At the LDA level, TiCoGe (P31m) shows a density of states within about 0.4 eV of the Fermi energy of 0.808 states/eV per atom, a spin polarization near E_F of 1.21 % and a largest local magnetic moment (spin contribution) of 0.086 μB. At the HSE06 level, a neutral Nb interstitial in TaNbC2 (P-6m2) (32-atom cell) shows a density of states within about 0.4 eV of the Fermi energy of 0.328 states/eV per atom. At the PBEsol level, NbCrGaC (P6_3mc) shows a density of states within about 0.4 eV of the Fermi energy of 0.662 states/eV per atom. At the r²SCAN+rVV10 level, zirconium substituting for calcium (Zr_Ca) in CaIrInGa2Al (Pmma) (1 in 4) shows a density of states within about 0.4 eV of the Fermi energy of 0.200 states/eV per atom. At the r2SCAN level, hafnium substituting for titanium (Hf_Ti) in TiCoCuAl (F-43m) (1 in 8) shows a density of states within about 0.4 eV of the Fermi energy of 0.713 states/eV per atom. According to BLYP, neutral interstitial aluminum (Al_i) in Mg3Ag12Al (P4/mmm) (32-atom cell) (remark: doubtful) has a density of states within about 0.4 eV of the Fermi energy of 0.310 states/eV per atom. At the GFN1-xTB (tight binding) level, neutral silicon on the germanium site (Si_Ge) (site 1 of 4) in GeSiC (P1) (48-atom cell) shows a density of states within about 0.4 eV of the Fermi energy of 0.150 states/eV per atom. According to PBEsol, Cu3SbSe4 (Pmm2) has a density of states within about 0.4 eV of the Fermi energy of 0.516 states/eV per atom. According to TASK, NiAg2Cu5 (Pmmm) has a density of states within about 0.4 eV of the Fermi energy of 0.386 states/eV per atom. According to LDA, beryllium substituting for platinum (Be_Pt) in 1T-PtSe2 (P-3m1) (1 in 9) has a density of states within about 0.4 eV of the Fermi energy of 0.282 states/eV per atom. At the r²SCAN+D3(BJ) level, neutral interstitial hydrogen (H_i) in Ta2V2CN3 (P3m1) (32-atom cell) shows a density of states within about 0.4 eV of the Fermi energy of 0.567 states/eV per atom. According to BLYP, a neutral manganese vacancy defect (v_Mn) (site 2 of 2) in Mn3Ge (I4/mmm) (32-atom cell) has a density of states within about 0.4 eV of the Fermi energy of 0.794 states/eV per atom, a spin polarization near E_F of -32.82 %, a total spin magnetic moment of the cell of 5.781 μB and a largest local magnetic moment (spin contribution) of 2.587 μB. According to PBEsol, zinc substituting for aluminum (Zn_Al) (site 1 of 3) in Ni4AuAl3 (P4/mmm) (1 in 12) has a density of states within about 0.4 eV of the Fermi energy of 0.470 states/eV per atom. According to PBEsol, a neutral niobium vacancy defect (v_Nb) in TaNb2Mo2Si10 (Fmmm) (45-atom cell) has a density of states within about 0.4 eV of the Fermi energy of 0.346 states/eV per atom. According to r2SCAN, neutral platinum on the palladium site (Pt_Pd) in Ti2Pt3Pd3 (P6_3/mmc) (48-atom cell) has a density of states within about 0.4 eV of the Fermi energy of 0.362 states/eV per atom. At the PBEsol level, neutral molybdenum on the tungsten site (Mo_W) (site 3 of 3) in TaW6Mo (P4/mmm) (32-atom cell) shows a density of states within about 0.4 eV of the Fermi energy of 0.429 states/eV per atom. According to r²SCAN+SOC, neutral interstitial silicon (Si_i) in La3Pt2Si4 (C2/m) (27-atom cell) has a density of states within about 0.4 eV of the Fermi energy of 0.493 states/eV per atom. According to HSEsol, neutral cobalt on the palladium site (Co_Pd) in TiCoPdGa (I-4m2) (32-atom cell) (remark: doubtful: the average over energy may be far from the value at the Fermi level itself, and can even change the other way) has a density of states within about 0.4 eV of the Fermi energy of 0.219 states/eV per atom. At the PBEsol level, a neutral tantalum vacancy defect (v_Ta) (next to 7 Al, 5 Ni and 2 Ta) in Ta2NbNi3Al6 (Cm) (36-atom cell) shows a density of states within about 0.4 eV of the Fermi energy of 0.649 states/eV per atom. According to PBEsol, selenium substituting for sulfur (Se_S) in Pd3In2S2 (R-3m) (1 in 8) has a density of states within about 0.4 eV of the Fermi energy of 0.429 states/eV per atom. According to OFR2, Al substituting for Sn in TiSnPt2Se8 (P3m1) (1 in 4) has a density of states within about 0.4 eV of the Fermi energy of 0.278 states/eV per atom. According to r²SCAN+SOC, rhodium substituting for aluminum (Rh_Al) in MAX-phase Ti2AlN (25% Rh) has a density of states within about 0.4 eV of the Fermi energy of 0.494 states/eV per atom. According to r²SCAN+SOC, titanium substituting for tantalum (Ti_Ta) (next to 5 Si, 2 Ta and 8 V) in Ta3NbV6Si6 (Amm2) (1 in 6) has a density of states within about 0.4 eV of the Fermi energy of 0.609 states/eV per atom. According to rVV10, URhAl (P-62m) has a density of states within about 0.4 eV of the Fermi energy of 1.537 states/eV per atom, a spin polarization near E_F of 49.26 % and a largest local magnetic moment (spin contribution) of 1.786 μB. When it is measured, the ordered moment is 0.94 μB (ZrNiAl type, for U, polarized neutron diffraction). According to r²SCAN-L, neutral magnesium on the copper site (Mg_Cu) (site 3 of 3) in Mg4IrCu3 (P4/mmm) (32-atom cell) has a density of states within about 0.4 eV of the Fermi energy of 0.379 states/eV per atom. According to r²SCAN+rVV10, In substituting for Si in CaRhSi (P4/nmm) (1 in 8) has a density of states within about 0.4 eV of the Fermi energy of 0.474 states/eV per atom. At the PBEsol level, neutral hafnium on the vanadium site (Hf_V) (site 2 of 2) in HfV6Ga6 (Immm) (26-atom cell) shows a density of states within about 0.4 eV of the Fermi energy of 0.822 states/eV per atom. At the BEEF-vdW level, copper substituting for iridium (Cu_Ir) in L12 TiIr3 (Pm-3m) (1 in 24) shows a density of states within about 0.4 eV of the Fermi energy of 0.722 states/eV per atom. According to r2SCAN, CrPt2 (Fmmm) has a density of states within about 0.4 eV of the Fermi energy of 0.646 states/eV per atom and a largest local magnetic moment (spin contribution) of 2.913 μB. At the HSE06 level, a neutral Co-on-Ni antisite (site 1 of 4) in Co3Ni4Al7 (Pm) (28-atom cell) (remark: doubtful: the cells may be in different spin or electronic states, so their differences needn't come from the stated change) shows a density of states within about 0.4 eV of the Fermi energy of 0.219 states/eV per atom. According to HSE06, a neutral Pd-on-Al antisite in TiPd9Al2 (P4/mmm) (48-atom cell) has a density of states within about 0.4 eV of the Fermi energy of 0.492 states/eV per atom. At the r²SCAN+rVV10 level, Ca2MgRuO6 (C2/m) shows a density of states within about 0.4 eV of the Fermi energy of 0.287 states/eV per atom, a spin polarization near E_F of 98.43 % and a largest local magnetic moment (spin contribution) of 1.224 μB.